DFT results

formula  space group  system  method  result
lithium orthovanadate (Li$_3$VO$_4$)  No. 31  -  DFT-r2SCAN  density 2.69 g/cm³; energy above the lowest-energy combination of other phases -154 meV atom⁻¹; crystal binding energy relative to isolated atoms 5.15 eV/atom
GaGe2Sb  R3m  -  r²SCAN, harmonic  min ω$_{opt}$(Γ) (r2SCAN, < 0 if imaginary) 52 1/cm; frequency of the top phonon branch at Γ at the r2SCAN level, ignoring LO-TO splitting 264 1/cm; DFT (r2SCAN) frequency of the lowest-lying period-doubling lattice mode (imaginary taken as negative) 41 1/cm; most negative vibrational frequency with the r2SCAN meta-GGA (0 if all frequencies are real) 0 1/cm; maximum phonon energy ħω_max (r²SCAN) 264 1/cm; first moment of the normalized r2SCAN phonon density of states 164 1/cm
dehydroxylated pyrophyllite (Al2Si4O11)  P-1  -  Boltzmann equation in r²SCAN+rVV10  wave-like tunneling fraction of the lattice thermal conductivity at 300 K from the Boltzmann transport equation with r2SCAN 7.83 %; mean ratio of phonon line width to phonon frequency at 300 K (DFT-BTE, r2SCAN) 2.58 %; mean κ$_{lat}$ at T = 300 K obtained by solving the phonon Boltzmann equation with r2SCAN force constants 7.46 W/(m·K); r²SCAN+rVV10 κ$_l$,avg at T = 300 K and grain size d = 20 nm 4.81 W/(m·K)
VMnS$_3$  No. 11  -  DFT-r2SCAN  maximum atomic magnetic moment μ$_{max}$ 3.67 Bohr magnetons; magnetization 0.00 T; spin polarization ratio at the Fermi energy (absolute value) 0.00 %
CaSb$_2$Te$_4$  No. 166  gap: HSE06, wavelength: 1550, height: 155  r²SCAN+rVV10 with the gap of HSE06, with independent particles  highest principal refractive index n$_{max}$ (1550 nm) 4.60
Sr$_3$P$_4$  No. 43  -  DFT-HSE06  BTE-calculated a-axis lattice thermal conductivity κ$_L$ at T = 300 K at the HSE06 level 2.12 W/(m·K); BTE-calculated LTC along the b axis at 300 K using HSE06 1.87 W/(m·K); c-axis lattice thermal conductivity at 300 K from the Boltzmann transport equation with HSE06 2.34 W/(m·K); HSE06 BTE mean free path Λ$_{50}$ at 50% thermal conductivity accumulation at 300 K 35.1 nm; average lattice thermal conductivity without isotope scattering at 300 K from the Boltzmann transport equation using HSE06 2.11 W/(m·K); fractional four-phonon scattering rate Γ$_4$/Γ$_{tot}$ of heat-carrying phonons at 300 K from the HSE06 Boltzmann transport equation (BTE) 6.3 %
Cu2FeSiS4  Pmn21  -  DFT-r2SCAN  formation energy from the elements -0.57 eV/atom
Pd2BiNaF8  No. 97  -  optB86b-vdW  calculated E$_{gap}$ 0.90 eV
AlZnTi$_2$  No. 123  -  DFT-r2SCAN  total magnetic moment per atom 0.00 μB per atom
stannite copper cadmium tin sulfide  No. 121  (001)-oriented surface  r²SCAN+rVV10  ionization energy 5.16 eV
TaHf$_5$C$_4$  No. 12  -  DFT-r2SCAN  B$_0$ 194 GPa
BeZn$_3$Se$_4$  No. 160  (11-20)-oriented surface  DFT-r2SCAN  surface energy σ 0.38 J/m^2